Computed values

Calculations on an O atom (bonded to 2 Ga and 1 Zn; 3.88 Å from the defect) at interstitial H (charge +1; as a hydroxyl; nearest metals Ga at 2.4 Å, Ga at 2.5 Å, Ga at 2.7 Å, Ga at 3.1 Å and Ga at 3.4 Å) in amorphous GaZnO_x (Ga/Zn = 5/1) with LAK on r²SCAN geometries (remark: such values missed their lab check; a learned potential made the glass; includes a lasting rearrangement of the glass) yield an electric quadrupole coupling constant C_Q of the O-17 nucleus of 5.54 MHz. Calculations on the Mg-vacancy pair (MgGa–VGa) in monoclinic Ga2O3 (4-fold O-coordinated Ga site (mean distance 1.84 Å) and 6-fold O-coordinated Ga site (mean distance 2.00 Å), total magnetic moment 2 μB for q = -2 and 1 μB for q = -3, metastable configuration for q = -3) with HISS (remark: the pair isn't bound at some charges; the host also self-traps holes; its two charges lie on unlike sites; from an extrapolated curve; such barriers missed their lab check, and real ones can be far lower) yield a classical barrier for hole capture at charge state -3 (configuration-coordinate diagram) of 0.78 eV. With PBE0-D3(BJ)//ωB97X-D3(BJ), we obtain for the pre-reaction complex of the gas-phase protolysis RhCl(CO)2 + CH3C(O)OH → Rh(CH3C(O)O)(CO)2 + HCl (2S+1 = 1) (remark: not checked against measurements) an enthalpy at 298 K with respect to the infinitely separated reactants of -138.5 kJ/mol. With rev-vdW-DF2, we obtain for the reaction Ni(iPr-dad)2(g) + 15/2 AlI3(g) → NiAl(s) + 13/2 AlI(g) + 6 C2H2(g) + 4 HCN(g) + 16 HI(g) (iPr-dad: 1,4-diisopropyl-1,4-diazabutadiene) (remark: this method missed its lab check, putting depositions too far uphill) an electronic energy change of the reaction, ΔE of 46.38 eV, a thermodynamic driving force as ΔG of reaction at 200 °C, each gas at 1 bar of 25.90 eV, a thermodynamic driving force as ΔG of reaction at 300 °C, each gas at 1 bar of 22.31 eV and a thermodynamic driving force as ΔG of reaction at 400 °C, each gas at 1 bar of 18.69 eV. Calculations on a single W adatom on one layer of pseudomorphic Ru on Mo(110) with r²SCAN+rVV10 (remark: probably depends on the cell's size; the added element's arrangement is assumed) yield a nearest-neighbor Ru distance at the lowest-energy site of 2.38 Å, an elevation above the unadsorbed surface's outermost atom at the energetically lowest site of 1.35 Å, a Bader charge at the most stable site of 0.45 e and an absolute Hirshfeld spin moment of the adatom at its most stable site of 0.00 μ_B. With LAK with a full core hole on r²SCAN geometries, we obtain for an O atom (neighbours Ga at 1.81 Å (which has 4 O), Zn at 1.95 Å (4 O), Zn at 1.95 Å (4 O)) in amorphous oxide with a metal composition of In:Ga:Zn = 1:1:4 (quenched structure 5, no defects, broadening of 1 eV, energy axis shifted so the ZnO peak matches experiment) (remark: such values missed their lab check; a learned potential made the glass) a photon energy at which the O K-edge absorption cross section first reaches 0.25 Mb of 532.03 eV, a spectral centroid Ec of the oxygen K-edge absorption in the range 528 to 548 eV of 538.43 eV, a position of the 1st of 3 absorption peaks at the O K edge of 535.3 eV, a photon energy of O K-edge absorption peak 2 of 3 of 539.8 eV and an O K-edge XANES peak position (peak 3 of 3) of 542.4 eV. Calculations on the recoil ejection of F from the surface of rearranged form of fluorinated wurtzite ZnO(10-10), with F (θ = 25° from the outward normal, φ random over open azimuths, highest atom F with 2 F-Zn surface bonds, ER = 6.659 eV, 1.34 nm² cell, T = 0 K, one trajectory) with r²SCAN molecular dynamics yield a rise in potential energy 7.88 fs into the simulation of 1.15 eV, a rise in potential energy 15.56 fs into the simulation of 2.53 eV, a rise in potential energy 26.23 fs into the simulation of 3.72 eV, a rise in potential energy 39.03 fs into the simulation of 4.40 eV, a rise in potential energy 53.66 fs into the simulation of 4.72 eV and a rise in potential energy 71.94 fs into the simulation of 4.83 eV. With LAK on r²SCAN geometries, we obtain for an O atom (bonded to 1 In and 2 Ga at 1.83 to 2.11 Å) in amorphous InGaO_x (In/Ga = 1/5) (quenched sample no. 5, free of defects) (remark: such values missed their lab check; a learned potential made the glass) an electric quadrupole coupling constant C_Q of the O-17 nucleus of 4.59 MHz. Calculations on a ferroelectric Pca2_1 Hf0.5Zr0.5O2(001) film sandwiched between Ti-terminated TiN(111) electrodes under short-circuit conditions (8 cation planes thick, ordered alloy, rock-salt TiN strained to fit the film, abrupt single-domain model, polarization counted from cubic fluorite, with 1 O removed for each outermost cation at its top interface, polarized away from the top interface) with r²SCAN+rVV10 (remark: not checked against measurements; the film became distorted at an interface) yield an out-of-plane internal field E_int in the film (positive if parallel to the polarization) of -4.1 MV/cm. Calculations on Os on the Si site (OsSi) in Pd2Si (P-62m, No. 189) (most stable of the symmetry-inequivalent sites) with PBEsol on r²SCAN geometries (remark: not checked against measurements) yield a dissolution energy of Os with elemental bulk Os and Si as reference states of 4.77 eV. With ωB97M-V/C-PCM//B3LYP-D4, we obtain for the aqueous cleavage of the Ta-O bond of TaO(OH)2-OTaO(OH)2 (a cluster model of Ta2O5) by HF2⁻ (4 further explicit waters, etchant at 1 mol/L, a path on which the metal first binds the new group) (remark: this method missed its lab check; no saddle was found, so a constrained structure stands in for it; includes the metal's uptake of water; the metal may hold too few waters; forms with a further bridge, which can be much lower, were left out) a ΔG(TS2, Ta–F formation + H transfer) vs. separated reactants at 25 °C of -165.4 kJ/mol. Calculations on the recoil ejection of TiF from the surface of fluorinated anatase TiO2(101), with 5.2 terminal F and 5.2 bridging F per nm² (kick along the outward normal to the group TiF as a whole with ligands that it shared with its neighbours, which has 5 Ti-O and 1 F-Ti bonds to the surface and whose Ti lies 2.80 Å below the highest atom, 1.16 nm² cell at 0 K) with PBEsol on r²SCAN geometries (remark: not checked against measurements) yield an unrelaxed binding energy of TiF (cost of removal as a neutral unit, all atoms fixed) of 18.68 eV.